Relaxed structures from a DFT study of these cases:
- MoCl5 adsorbed on a full inhibitor layer of aniline (bound by aniline + OH* → C6H6N* + H2O; 4.9 per nm²) on hydroxylated wurtzite ZnO(0001), with 5.6 bridging OH per nm²
- the reaction [C6H5N]H* + MoCl5 → [C6H5N]MoCl4* + HCl at a full inhibitor layer of aniline (bound by aniline + OH* → C6H6N* + H2O; 4.9 per nm²) on hydroxylated wurtzite ZnO(0001), with 5.6 bridging OH per nm²
- the reaction MoCl5 → MoCl4* + Cl* at a full inhibitor layer of aniline (bound by aniline + OH* → C6H6N* + H2O; 4.9 per nm²) on hydroxylated wurtzite ZnO(0001), with 5.6 bridging OH per nm²
- MoCl5 adsorbed on a full inhibitor layer of aniline (bound by aniline + OH* → C6H6N* + H2O; 4.9 per nm²), less one molecule per cell, on hydroxylated wurtzite ZnO(0001), with 5.6 bridging OH per nm²
- the reaction MoCl5 → MoCl4* + Cl* at a full inhibitor layer of aniline (bound by aniline + OH* → C6H6N* + H2O; 4.9 per nm²), less one molecule per cell, on hydroxylated wurtzite ZnO(0001), with 5.6 bridging OH per nm²
- the reaction [C6H6N]* + MoCl5 → Cl* + [C6H6N]MoCl4 at a full inhibitor layer of aniline (bound by aniline + OH* → C6H6N* + H2O; 4.9 per nm²), less one molecule per cell, on hydroxylated wurtzite ZnO(0001), with 5.6 bridging OH per nm²

They can include metastable forms and reference structures, such as a clean host or a free molecule. Learned potentials proposed many of the starting structures, and made any amorphous part.

A slab (C36H46N6O66Zn64), relaxed in r2SCAN+rVV10 with the first 72 atoms held:
218
Lattice="12.9027 0 0 -6.4513 11.174 0 0 0 30" pbc="T T F"
H -0.041 1.796 6
H 6.411 1.796 6
H -1.653 4.59 6
H 4.798 4.59 6
H -3.266 7.383 6
H 3.185 7.383 6
H -4.879 10.177 6
H 1.572 10.177 6
O -0.044 1.796 6.964
O 3.194 1.811 6.997
O 6.407 1.796 6.964
O 9.645 1.811 6.997
O -1.657 4.589 6.964
O 1.581 4.605 6.997
O 4.794 4.589 6.964
O 8.033 4.605 6.997
O -3.27 7.383 6.964
O -0.032 7.398 6.997
O 3.182 7.383 6.964
O 6.42 7.398 6.997
O -4.883 10.176 6.964
O -1.644 10.192 6.997
O 1.569 10.176 6.964
O 4.807 10.192 6.997
Zn 4.696 0.817 7.592
Zn 11.148 0.817 7.592
Zn 1.662 0.919 7.625
Zn 8.113 0.919 7.625
Zn 3.084 3.61 7.592
Zn 9.535 3.61 7.592
Zn 0.049 3.712 7.625
Zn 6.5 3.712 7.625
Zn 1.471 6.404 7.592
Zn 7.922 6.404 7.592
Zn -1.564 6.506 7.625
Zn 4.887 6.506 7.625
Zn -0.142 9.197 7.592
Zn 6.309 9.197 7.592
Zn -3.177 9.299 7.625
Zn 3.275 9.299 7.625
O 1.54 0.836 9.559
O 7.991 0.836 9.559
O 4.808 0.884 9.586
O 11.26 0.884 9.586
O -0.073 3.629 9.559
O 6.379 3.629 9.559
O 3.196 3.677 9.586
O 9.647 3.677 9.586
O -1.686 6.423 9.559
O 4.766 6.423 9.559
O 1.583 6.471 9.586
O 8.034 6.471 9.586
O -3.298 9.216 9.559
O 3.153 9.216 9.559
O -0.03 9.264 9.586
O 6.421 9.264 9.586
Zn 3.163 1.796 10.166
Zn 9.615 1.796 10.166
Zn 1.551 4.59 10.166
Zn 8.002 4.59 10.166
Zn -0.062 7.383 10.166
Zn 6.389 7.383 10.166
Zn -1.675 10.177 10.166
Zn 4.776 10.177 10.166
Zn -0.034 1.787 10.272
Zn 6.417 1.787 10.272
Zn -1.647 4.58 10.272
Zn 4.804 4.58 10.272
Zn -3.26 7.374 10.272
Zn 3.191 7.374 10.272
Zn -4.873 10.168 10.272
Zn 1.578 10.168 10.272
O 9.587 1.765 12.109
O 6.356 7.403 12.142
O -0.022 1.822 12.243
O 3.201 1.817 12.159
O 6.414 1.787 12.212
O 4.785 4.528 12.209
O -1.664 4.562 12.224
O 1.483 4.636 12.158
O 7.959 4.582 12.153
O -3.283 7.341 12.206
O -0.042 7.401 12.156
O 3.25 7.391 12.197
O 1.549 10.056 12.205
O -4.854 10.201 12.21
O -1.67 10.155 12.176
O 4.827 10.214 12.154
Zn 8.015 0.771 12.732
Zn 9.578 3.624 12.724
Zn 4.792 0.842 12.827
Zn 1.617 0.884 12.85
Zn 11.21 0.905 12.775
Zn 3.092 3.693 12.784
Zn 4.81 6.388 12.84
Zn -1.623 6.454 12.792
Zn 1.598 6.509 12.802
Zn 7.951 6.455 12.762
Zn 3.236 9.257 12.832
Zn 6.431 9.253 12.822
Zn 6.395 3.633 12.904
Zn -0.048 3.673 12.942
Zn -3.27 9.214 12.852
Zn -0.098 9.22 12.94
O 8.013 0.573 14.633
O 11.12 1.042 14.746
O 9.534 3.559 14.674
O 2.908 3.806 14.73
O -1.583 6.449 14.743
O 7.837 6.486 14.727
O 1.775 6.705 14.738
O 4.876 0.86 14.807
O 1.704 0.98 14.813
O 4.817 6.195 14.776
O -3.338 9.063 14.779
O 3.394 9.329 14.775
O 6.526 9.288 14.788
O 6.416 3.601 14.893
O -0.146 3.664 14.965
O -0.19 9.196 14.959
Zn 8.036 4.637 15.345
Zn -3.327 7.215 15.338
Zn 4.963 10.367 15.292
Zn -0.032 1.729 15.386
Zn 6.579 1.671 15.416
Zn 9.401 1.75 15.408
Zn 3.307 1.956 15.377
Zn -1.86 4.611 15.356
Zn 6.282 7.402 15.426
Zn 3.454 7.486 15.445
Zn 4.661 4.395 15.496
Zn 1.426 4.846 15.479
Zn 0.023 7.309 15.504
Zn 1.598 9.988 15.485
Zn -1.842 10.172 15.523
Zn -4.795 10.288 15.585
O 9.527 5.496 16.531
O 12.758 0.096 16.676
N 4.298 2.878 16.944
N 4.955 7.883 16.926
N 7.963 1.754 16.978
N 0.662 5.981 17.025
N -3.206 10.584 17
H 5.244 2.521 17.08
H 5.231 8.857 17.058
H -0.914 3.814 17.201
H 3.208 0.372 17.332
H 8.097 0.781 17.259
H 6.992 4.247 17.256
H -2.391 8.055 17.325
N 2.04 9.519 17.305
H 1.405 6.59 17.368
H 3.006 9.236 17.427
H 1.714 3.35 17.527
H 9.515 5.448 17.493
H 12.691 0.193 17.631
H 3.502 5.76 17.689
H -0.466 10.312 17.725
C -0.903 4.43 18.099
C -3.029 8.424 18.129
C -3.452 9.759 18.109
C 7.886 2.507 18.165
C 3.679 2.763 18.202
C 7.401 3.821 18.171
C -0.059 5.548 18.152
C 4.872 7.337 18.225
C 2.311 3.019 18.375
C 4.053 6.237 18.499
C 1.413 9.618 18.523
C 0.079 10.051 18.631
H 10.593 3.174 19.123
H 6.236 8.758 19.089
H 5.465 2.098 19.211
C -1.649 4.03 19.202
H -2.919 6.587 19.229
C -3.286 7.606 19.221
C -4.127 10.249 19.24
H 2.02 0.117 19.258
C 4.408 2.322 19.319
C 7.322 4.566 19.34
H 6.932 5.576 19.306
C 5.566 7.927 19.29
H 8.586 0.916 19.437
C 8.249 1.947 19.401
C 0.055 6.216 19.382
H 0.706 7.082 19.458
C 1.71 2.877 19.62
H 0.658 3.106 19.73
H 3.112 8.953 19.678
C 2.084 9.3 19.725
C 3.899 5.771 19.799
C -0.547 10.158 19.864
H -1.577 10.49 19.908
H 3.237 4.937 19.989
C -3.945 8.104 20.337
C -4.35 9.436 20.341
C -1.528 4.706 20.411
C -0.657 5.79 20.492
C 3.801 2.171 20.555
C 8.146 2.683 20.573
C 7.699 4.001 20.553
C 5.407 7.461 20.587
C 2.45 2.456 20.721
C 4.566 6.386 20.852
C 1.45 9.41 20.952
C 0.128 9.84 21.039
H -4.123 7.466 21.193
H -4.849 9.852 21.21
H -2.105 4.389 21.27
H 4.398 1.825 21.393
H -0.544 6.333 21.424
H 5.949 7.944 21.392
H 8.416 2.212 21.512
H 7.615 4.573 21.469
H 1.974 2.348 21.688
H 4.432 6.024 21.864
H 1.999 9.149 21.851
H -0.37 9.921 21.998

A slab (C36Cl5H46MoN6O66Zn64, net moment 3 μB), relaxed in r2SCAN+rVV10 with the first 72 atoms held:
224
Lattice="12.9027 0 0 -6.4513 11.174 0 0 0 32.5" pbc="T T F"
H -0.041 1.796 6
H 6.411 1.796 6
H -1.653 4.59 6
H 4.798 4.59 6
H -3.266 7.383 6
H 3.185 7.383 6
H -4.879 10.177 6
H 1.572 10.177 6
O -0.044 1.796 6.964
O 3.194 1.811 6.997
O 6.407 1.796 6.964
O 9.645 1.811 6.997
O -1.657 4.589 6.964
O 1.581 4.605 6.997
O 4.794 4.589 6.964
O 8.033 4.605 6.997
O -3.27 7.383 6.964
O -0.032 7.398 6.997
O 3.182 7.383 6.964
O 6.42 7.398 6.997
O -4.883 10.176 6.964
O -1.644 10.192 6.997
O 1.569 10.176 6.964
O 4.807 10.192 6.997
Zn 4.696 0.817 7.592
Zn 11.148 0.817 7.592
Zn 1.662 0.919 7.625
Zn 8.113 0.919 7.625
Zn 3.084 3.61 7.592
Zn 9.535 3.61 7.592
Zn 0.049 3.712 7.625
Zn 6.5 3.712 7.625
Zn 1.471 6.404 7.592
Zn 7.922 6.404 7.592
Zn -1.564 6.506 7.625
Zn 4.887 6.506 7.625
Zn -0.142 9.197 7.592
Zn 6.309 9.197 7.592
Zn -3.177 9.299 7.625
Zn 3.275 9.299 7.625
O 1.54 0.836 9.559
O 7.991 0.836 9.559
O 4.808 0.884 9.586
O 11.26 0.884 9.586
O -0.073 3.629 9.559
O 6.379 3.629 9.559
O 3.196 3.677 9.586
O 9.647 3.677 9.586
O -1.686 6.423 9.559
O 4.766 6.423 9.559
O 1.583 6.471 9.586
O 8.034 6.471 9.586
O -3.298 9.216 9.559
O 3.153 9.216 9.559
O -0.03 9.264 9.586
O 6.421 9.264 9.586
Zn 3.163 1.796 10.166
Zn 9.615 1.796 10.166
Zn 1.551 4.59 10.166
Zn 8.002 4.59 10.166
Zn -0.062 7.383 10.166
Zn 6.389 7.383 10.166
Zn -1.675 10.177 10.166
Zn 4.776 10.177 10.166
Zn -0.034 1.787 10.272
Zn 6.417 1.787 10.272
Zn -1.647 4.58 10.272
Zn 4.804 4.58 10.272
Zn -3.26 7.374 10.272
Zn 3.191 7.374 10.272
Zn -4.873 10.168 10.272
Zn 1.578 10.168 10.272
O 3.192 1.782 12.123
O 9.581 1.815 12.125
O 7.989 4.582 12.136
O 6.336 7.397 12.117
O 4.8 10.201 12.148
O -0.015 1.8 12.213
O -1.652 4.594 12.226
O 1.505 4.646 12.171
O 4.827 4.553 12.192
O -3.268 7.322 12.212
O -0.071 7.406 12.182
O 3.217 7.398 12.213
O -1.694 10.118 12.163
O 1.539 10.103 12.23
O -4.852 10.179 12.205
O 6.403 1.775 12.257
Zn 11.21 0.901 12.728
Zn 3.149 3.66 12.663
Zn 4.747 0.789 12.788
Zn 8.052 0.798 12.786
Zn 9.6 3.677 12.795
Zn 1.565 6.544 12.809
Zn 7.943 6.461 12.751
Zn 6.423 9.237 12.808
Zn 1.611 0.858 12.851
Zn -0.066 3.643 12.859
Zn 6.435 3.673 12.876
Zn 4.807 6.41 12.853
Zn -1.636 6.459 12.915
Zn -3.288 9.183 12.895
Zn 3.218 9.262 12.86
Zn -0.114 9.234 12.959
O 3.064 3.728 14.592
O 11.136 1.055 14.671
O 9.593 3.704 14.748
O 7.744 6.467 14.665
O 6.482 9.262 14.745
O 8.041 0.74 14.762
O 4.787 0.769 14.785
O 1.707 0.988 14.781
O 4.763 6.213 14.776
O 1.69 6.611 14.817
O -3.367 9.006 14.817
O 3.314 9.333 14.812
O -0.05 3.624 14.879
O 6.467 3.605 14.885
O -1.601 6.427 14.893
Zn 1.511 4.727 15.022
O -0.181 9.272 14.956
Zn 6.431 1.694 15.051
Zn 4.943 10.374 15.27
Zn -0.026 1.709 15.414
Zn 3.293 1.936 15.39
Zn 9.545 1.855 15.405
Zn -3.425 7.156 15.397
Zn 4.711 4.421 15.478
Zn -1.713 4.559 15.491
Zn 8.024 4.671 15.504
Zn 6.256 7.409 15.484
Zn 3.395 7.461 15.493
Zn 1.587 10.086 15.544
Zn -1.917 10.09 15.624
Zn -4.871 10.293 15.607
Zn -0.028 7.414 15.654
O 12.755 0.046 16.556
O 8.895 5.859 16.818
N 4.317 2.971 16.892
N 4.865 7.925 16.919
H 4.934 8.942 16.892
N -3.357 10.642 17.016
H 5.227 2.585 17.144
H 3.24 0.455 17.227
H 1.675 3.454 17.18
H -0.33 11.151 17.174
H 1.599 6.547 17.409
N 0.681 6.984 17.409
H -4.075 8.078 17.404
N 1.882 9.777 17.428
H 12.538 0.25 17.487
Cl 8.581 2.237 17.492
H 9.478 5.544 17.52
Cl -1.459 4.239 17.764
H 2.695 9.262 17.751
C 3.605 3.128 18.107
C 2.227 3.369 18.119
H 5.001 5.507 18.133
H -1.648 8.023 18.073
C -4.262 8.73 18.25
C -3.903 10.08 18.196
C -0.107 10.859 18.201
C 4.815 7.649 18.308
C 1.079 10.126 18.45
C 0.219 7.115 18.67
C 4.887 6.35 18.812
H 4.661 9.734 18.84
C -1.051 7.68 18.915
H 4.605 0.596 19.018
Cl 11.622 1.125 19.108
H 7.899 4.279 19.086
C 5.51 0.051 19.229
C 4.687 8.711 19.208
H 2.453 0.769 19.275
H 5.33 2.81 19.338
C 4.258 2.984 19.333
C 1.53 3.443 19.317
H 0.466 3.622 19.312
C -4.195 10.876 19.31
H 7.81 7.128 19.395
C 8.066 8.182 19.386
Mo 10.061 2.961 19.536
H 1.979 6.278 19.612
N 8.615 4.238 19.811
C 0.989 6.688 19.785
C 1.368 9.791 19.794
H 2.28 9.251 20.006
C 4.836 6.139 20.184
C -1.527 7.802 20.201
H -2.493 8.26 20.369
C -4.768 10.326 20.448
C 3.553 3.029 20.529
C 2.185 3.262 20.529
C -5.073 8.972 20.506
C -0.633 10.895 20.549
H 4.908 5.134 20.566
C 4.624 8.491 20.575
C 0.531 10.181 20.817
Cl 9.039 1.516 21.032
H 6.589 3.192 21.148
C 8.122 4.689 21.062
C 0.483 6.778 21.063
C 4.699 7.198 21.074
Cl -1.441 3.858 21.153
H 4.534 9.344 21.239
H 5.147 0.012 21.349
H -3.293 6.204 21.278
C -0.774 7.338 21.284
H -4.992 10.975 21.287
H 7.387 8.538 21.392
H 4.086 2.889 21.463
H 1.618 3.299 21.451
C 7.032 4.045 21.649
C 8.749 5.735 21.733
H 0.79 9.93 21.838
H 1.075 6.419 21.897
H 4.674 7.009 22.14
H -1.167 7.415 22.29
C 6.564 4.46 22.888
C 8.265 6.156 22.964
H 5.726 3.945 23.345
C 7.172 5.523 23.545
H 8.746 6.984 23.471
H 6.803 5.85 24.51

A slab (C30ClH40N5O66Zn64), relaxed in r2SCAN+rVV10 with the first 72 atoms held:
206
Lattice="12.9027 0 0 -6.4513 11.174 0 0 0 32.5" pbc="T T F"
H -0.041 1.796 6
H 6.411 1.796 6
H -1.653 4.59 6
H 4.798 4.59 6
H -3.266 7.383 6
H 3.185 7.383 6
H -4.879 10.177 6
H 1.572 10.177 6
O -0.044 1.796 6.964
O 3.194 1.811 6.997
O 6.407 1.796 6.964
O 9.645 1.811 6.997
O -1.657 4.589 6.964
O 1.581 4.605 6.997
O 4.794 4.589 6.964
O 8.033 4.605 6.997
O -3.27 7.383 6.964
O -0.032 7.398 6.997
O 3.182 7.383 6.964
O 6.42 7.398 6.997
O -4.883 10.176 6.964
O -1.644 10.192 6.997
O 1.569 10.176 6.964
O 4.807 10.192 6.997
Zn 4.696 0.817 7.592
Zn 11.148 0.817 7.592
Zn 1.662 0.919 7.625
Zn 8.113 0.919 7.625
Zn 3.084 3.61 7.592
Zn 9.535 3.61 7.592
Zn 0.049 3.712 7.625
Zn 6.5 3.712 7.625
Zn 1.471 6.404 7.592
Zn 7.922 6.404 7.592
Zn -1.564 6.506 7.625
Zn 4.887 6.506 7.625
Zn -0.142 9.197 7.592
Zn 6.309 9.197 7.592
Zn -3.177 9.299 7.625
Zn 3.275 9.299 7.625
O 1.54 0.836 9.559
O 7.991 0.836 9.559
O 4.808 0.884 9.586
O 11.26 0.884 9.586
O -0.073 3.629 9.559
O 6.379 3.629 9.559
O 3.196 3.677 9.586
O 9.647 3.677 9.586
O -1.686 6.423 9.559
O 4.766 6.423 9.559
O 1.583 6.471 9.586
O 8.034 6.471 9.586
O -3.298 9.216 9.559
O 3.153 9.216 9.559
O -0.03 9.264 9.586
O 6.421 9.264 9.586
Zn 3.163 1.796 10.166
Zn 9.615 1.796 10.166
Zn 1.551 4.59 10.166
Zn 8.002 4.59 10.166
Zn -0.062 7.383 10.166
Zn 6.389 7.383 10.166
Zn -1.675 10.177 10.166
Zn 4.776 10.177 10.166
Zn -0.034 1.787 10.272
Zn 6.417 1.787 10.272
Zn -1.647 4.58 10.272
Zn 4.804 4.58 10.272
Zn -3.26 7.374 10.272
Zn 3.191 7.374 10.272
Zn -4.873 10.168 10.272
Zn 1.578 10.168 10.272
O 9.585 1.742 12.099
O 3.185 1.832 12.142
O 7.95 4.596 12.149
O -1.648 10.145 12.147
O 4.819 10.162 12.133
O -0.015 1.856 12.216
O 4.778 4.525 12.207
O -1.66 4.59 12.223
O 1.461 4.635 12.15
O -3.284 7.328 12.225
O -0.075 7.403 12.167
O 3.242 7.393 12.2
O 6.378 7.373 12.15
O 1.558 10.092 12.243
O -4.866 10.216 12.192
O 6.433 1.783 12.271
Zn 4.746 0.823 12.747
Zn 11.246 0.872 12.68
Zn 9.588 3.624 12.667
Zn 8.064 0.776 12.828
Zn 1.594 0.897 12.837
Zn 3.072 3.708 12.779
Zn 4.808 6.392 12.834
Zn 7.959 6.445 12.832
Zn 1.575 6.506 12.783
Zn -3.27 9.234 12.787
Zn 6.436 9.236 12.803
Zn 6.396 3.676 12.896
Zn -1.627 6.451 12.882
Zn 3.236 9.248 12.874
Zn -0.07 3.682 12.973
Zn -0.09 9.215 12.963
O 11.219 0.937 14.599
O 9.512 3.509 14.571
O 4.78 0.821 14.738
O 2.876 3.824 14.711
O 1.738 6.702 14.701
O -3.336 9.148 14.698
O 6.554 9.248 14.749
O 8.038 0.706 14.83
O 1.669 1.004 14.777
O 4.845 6.183 14.764
O 7.885 6.445 14.842
O 3.384 9.317 14.832
O 6.394 3.612 14.945
O -1.647 6.442 14.875
Zn 6.44 1.698 15.02
O -0.196 3.677 15.001
O -0.167 9.228 14.965
Zn -3.345 7.324 15.233
Zn 3.264 1.957 15.34
Zn 5 10.317 15.328
Zn -0.071 1.722 15.399
Zn 9.636 1.742 15.393
Zn 8.074 4.558 15.42
Zn 3.436 7.424 15.407
Zn 4.596 4.407 15.541
Zn -1.924 4.543 15.45
Zn 1.376 4.86 15.491
Zn 6.282 7.434 15.457
Zn 0.027 7.356 15.603
Zn 1.639 10.042 15.583
Zn -1.831 10.146 15.568
Zn -4.814 10.322 15.554
O 12.772 0.045 16.616
H 1.469 2.935 16.787
O 9.485 4.974 16.771
N 4.132 2.899 16.963
N 0.817 6.13 17.046
N 4.921 7.778 16.96
N -3.238 10.54 16.968
H 1.714 6.607 17.14
H 6.243 5.474 17.155
H -2.601 7.921 17.232
H 6.271 0.005 17.325
H 5.036 2.588 17.315
H 4.809 8.748 17.253
H 3.197 0.303 17.365
H 9.536 4.257 17.424
N 1.825 9.467 17.397
H 12.642 0.144 17.565
Cl 9.966 1.931 17.599
H 2.597 8.88 17.687
C 1.832 2.809 17.806
H -1.672 5.706 17.939
C -3.393 8.277 17.901
C 3.214 2.823 18.04
C -3.679 9.648 17.957
C 5.778 5.791 18.089
C 5.094 7.012 18.13
C -0.107 10.624 18.262
C 0.425 5.838 18.374
C 0.949 9.705 18.42
H -0.151 2.613 18.596
C -0.911 5.633 18.708
H 9.166 6.337 18.719
C 0.91 2.608 18.824
C -3.955 7.391 18.816
C -4.486 10.104 19.013
H 4.62 0.377 19.122
H 2.437 5.893 19.131
H -4.685 11.168 19.095
H 6.535 4.108 19.17
C 5.968 5.031 19.233
C -1.021 10.851 19.278
C 3.633 2.647 19.366
C 1.388 5.767 19.385
C 4.627 7.454 19.375
H 4.132 8.418 19.444
H 4.692 2.643 19.59
C 1.047 9.058 19.669
C 8.131 7.854 19.835
H 1.841 8.337 19.821
C -5.016 9.22 19.937
C -1.275 5.381 20.026
C 1.349 2.405 20.126
H -2.32 5.235 20.271
C 2.714 2.433 20.385
C 5.47 5.465 20.456
C 4.809 6.687 20.517
H 7.693 7.16 20.54
C -0.922 10.185 20.494
C 1.02 5.54 20.699
C 0.13 9.29 20.677
H 7.269 9.603 20.743
H 0.636 2.247 20.925
C -0.317 5.344 21.031
H 5.616 4.871 21.35
H -1.658 10.35 21.27
H 3.079 2.279 21.395
H 1.787 5.499 21.465
H 4.434 7.055 21.466
H 0.227 8.749 21.612
H -0.608 5.162 22.059
